First-principles data

DFT (PBE) predicts that Bi5Sb3 in R3m, rhombohedral (+1.6% uniaxial strain along [11-20], other dimensions held) has a calculated E_gap of 0.00 eV.

DFT (PBE) gives Ge2Sc2Te5 in Cm, monoclinic a density of 5.461 g cm⁻³, a mean NN distance of 2.843 angstrom, a lattice parameter along the a axis of 13.30 angstrom, a lattice parameter b of 5.952 angstrom, a unit-cell edge length c of 9.418 angstrom and an angle β between the conventional lattice vectors a and c of 134.6 °.

PBE+U predicts that Sr2In3MnO8 in P21, monoclinic has a calculated gap between occupied and unoccupied bands at the sampled k-points (may overestimate the band gap, reported as 0 below 0.1 eV) of 1.06 eV.

DFT (PBE) gives TiNb3O8 in Immm (at 16 GPa) an electronic DOS in a window of about ±0.4 eV centered on the Fermi energy of 0.398 states/eV per atom.

r2SCAN meta-GGA gives ZrCl (zirconium monochloride) in R-3m, rhombohedral (remark: doubtful: it includes the strain energy of another functional's geometry) a formation energy from the elements of -1.54 eV atom⁻¹. When it is measured, the formation enthalpy is -63 kcal/mol (single crystal, 298.15 K).

MACE-MPA-0 (machine-learned potential) predicts that TaP4 in P4/mmm, tetragonal has a mean atomic volume of 16.8 Å³ per atom.

DFT (PBE) predicts that a sheet of HfPtSSe3 (+1% biaxial strain in its plane) has an E_strained − E_unstrained of 1.920 meV per atom and a mean in-plane 2D stress (positive = tensile) of 0.796 N/m.

DFT-LDA gives Ti3Mo3C2P4 in P-3m1, trigonal a calculated E_gap of 0.00 eV.